Simulation summary

1. CoPd2Ti3 (P4/mmm, tetragonal): hybrid DFT (HSE06) magnetic moment 0.54 μ_B/atom
2. Cu2MnRh5 (I4/mmm, tetragonal), (100)-oriented surface, d_slab = 9.4 Å: DFT-PBEsol magnetic moment 0.28 μ_B/atom